According to harmonic transition-state theory on RPBE//rev-vdW-DF2, the splitting of SiF3N(CH3)2* into N(CH3)2* and SiF3* on the tetragonal MoSi2(112) surface with silicon as the outermost layer (remark: the reactant is unbound in this method, so this means little) has a log10(k_f/s⁻¹) at 200 °C of 3.7, a log10(k_f/s⁻¹) at 300 °C of 5.1 and a log10(k_f/s⁻¹) at 400 °C of 6.1.

According to harmonic transition-state theory on rev-vdW-DF2, the reaction CH3C(O)CCHC(CCH)CH(CH)CH2* + O* → CH3C(O)CCHC(CCH)CH(C)CH2* + OH* on Ru(10-15) (remark: this method missed its lab check on barriers) has a log10 of the forward rate constant in s⁻¹ at 200 °C, per site at unit coverages of -1.4, a log10 of the forward rate constant in s⁻¹ at 300 °C, per site at unit coverages of 1.2, a log10 of the forward rate constant in s⁻¹ at 400 °C, per site at unit coverages of 3.0 and a log10 of the backward rate constant in site⁻¹ s⁻¹ at 300 °C and unit coverages of 2.7.

According to harmonic transition-state theory on rev-vdW-DF2, the reaction WHCp2* → WCp2* + H* on W(110) (remark: this method missed its lab check on barriers) has a log10(k_f/s⁻¹) at 200 °C of 12.1, a log10(k_f/s⁻¹) at 300 °C of 12.2, a log10(k_f/s⁻¹) at 400 °C of 12.4 and a log10 of the backward rate constant in site⁻¹ s⁻¹ at 300 °C and unit coverages of 10.3.

According to harmonic transition-state theory on rev-vdW-DF2, the elementary step IrO(CH2CHCHCH2)* + * → IrO* + CH2CHCHCH2* on Ir(111) (remark: this method missed its lab check on barriers) has a log10(k_f/s⁻¹) at 200 °C of 8.4, a log10(k_f/s⁻¹) at 300 °C of 9.2, a log10(k_f/s⁻¹) at 400 °C of 9.8 and a log10 of the backward rate constant in site⁻¹ s⁻¹ at 300 °C and unit coverages of 4.1.

According to harmonic transition-state theory on optB88-vdW//rev-vdW-DF2, the step in which adsorbed CH3OH and adsorbed Cl react to give adsorbed CH3O and adsorbed HCl on Mo(111) (remark: the same calculation in rev-vdW-DF2 missed its lab check on barriers; freeing the products takes more than this barrier; a lower minimum lies just before the saddle; no saddle was found on the path; a reactant or product has no intact minimum) has a log10 of the forward rate constant in s⁻¹ at 200 °C, per site at unit coverages of 1.5, a log10 of the forward rate constant in s⁻¹ at 300 °C, per site at unit coverages of 3.8 and a log10 of the forward rate constant in s⁻¹ at 400 °C, per site at unit coverages of 5.5.

According to harmonic transition-state theory on optB88-vdW//rev-vdW-DF2, cyclo[CH(O)CH2CH2CHCHCH2CH2CH]* → cod* + O* on Rh(111) (cod: 1,5-cyclooctadiene) (remark: the same calculation in rev-vdW-DF2 missed its lab check on barriers) has a log10(k_f/s⁻¹) at 200 °C of 5.4, a log10(k_f/s⁻¹) at 300 °C of 6.8, a log10(k_f/s⁻¹) at 400 °C of 7.7 and a log10 of the backward rate constant in site⁻¹ s⁻¹ at 300 °C and unit coverages of 1.2.

At the harmonic transition-state theory on RPBE//rev-vdW-DF2 level, the reaction Ti(N(CH3)2)2Cl* → Ti(N(CH3)2)2* + Cl* on Si-terminated C49-TiSi2(021) (axes a < c < b) shows a log10(k_f/s⁻¹) at 200 °C of 10.7, a log10(k_f/s⁻¹) at 300 °C of 11.3, a log10(k_f/s⁻¹) at 400 °C of 11.7 and a log10 of the backward rate constant in site⁻¹ s⁻¹ at 300 °C and unit coverages of 9.4.

According to harmonic transition-state theory on r2SCAN+rVV10//rev-vdW-DF2, the reaction TiI4* + Al* → TiI3* + AlI* on Al-terminated γ-TiAl(110) (remark: the same calculation in rev-vdW-DF2 missed its lab check on barriers; the energy of spin polarization is rev-vdW-DF2's; an adsorbed state has a lower form, perhaps behind a barrier; DFT didn't follow the whole path; the slab's lower magnetic state isn't used) has a log10 of the forward rate constant in s⁻¹ at 200 °C, per site at unit coverages of 11.3, a log10 of the forward rate constant in s⁻¹ at 300 °C, per site at unit coverages of 11.4 and a log10 of the forward rate constant in s⁻¹ at 400 °C, per site at unit coverages of 11.5.

According to harmonic transition-state theory on optB88-vdW//rev-vdW-DF2, the loss of one H atom from adsorbed CH2C to the Ni/Si-terminated NiSi(111) surface, leaving CHC* and H* (remark: the same calculation in rev-vdW-DF2 missed its lab check on barriers) has a log10(k_f/s⁻¹) at 200 °C of -1.7, a log10(k_f/s⁻¹) at 300 °C of 1.0, a log10(k_f/s⁻¹) at 400 °C of 2.9 and a log10 of the backward rate constant in site⁻¹ s⁻¹ at 300 °C and unit coverages of 4.4.

At the harmonic transition-state theory on optB88-vdW//rev-vdW-DF2 level, C2H6(a) → C2H5(a) + H(a) on the (110) face of CsCl-prototype RuSi terminated by both Ru and Si (remark: the same calculation in rev-vdW-DF2 missed its lab check on barriers) shows a log10(k_f/s⁻¹) at 200 °C of 1.0, a log10(k_f/s⁻¹) at 300 °C of 2.8, a log10(k_f/s⁻¹) at 400 °C of 4.1, a log10 of the backward rate constant in site⁻¹ s⁻¹ at 300 °C and unit coverages of 7.3 and a log10 of the fraction of gas-phase collisions with the surface that lead to reaction at 300 °C of -8.9.

At the harmonic transition-state theory on optB88-vdW//rev-vdW-DF2 level, O–Si bond scission of SiO* to O* + Si* over the Al/Co termination of CoAl(110) (remark: the same calculation in rev-vdW-DF2 missed its lab check on barriers) shows a log10(k_f/s⁻¹) at 200 °C of 9.1, a log10(k_f/s⁻¹) at 300 °C of 9.7, a log10(k_f/s⁻¹) at 400 °C of 10.2, a log10 of the backward rate constant in site⁻¹ s⁻¹ at 300 °C and unit coverages of 9.3 and a log10 of the fraction of gas-phase collisions with the surface that lead to reaction at 300 °C of 0.0.

According to harmonic transition-state theory on optB88-vdW//rev-vdW-DF2, the reaction Al(CH3CH(CH2)CH3)3Br* + TiBr3* → Al(CH3CH(CH2)CH3)2Br* + Ti(CH3CH(CH2)CH3)Br3* on Al-terminated Al3Ti(110) (remark: the same calculation in rev-vdW-DF2 missed its lab check on barriers; the program warned about an electronic state) has a log10 of the forward rate constant in s⁻¹ at 200 °C, per site at unit coverages of 5.3, a log10 of the forward rate constant in s⁻¹ at 300 °C, per site at unit coverages of 6.4 and a log10 of the forward rate constant in s⁻¹ at 400 °C, per site at unit coverages of 7.3.